Calculated properties

CaSn2S5 (No. 2)
functional: r2SCAN+rVV10
hole effective mass m_h* at 17° from the (001) normal: 0.41 m0
m_h* (19° from b): 2.0 m0
hole effective mass m_h* at 26° to the [110] axis: 4.4 m0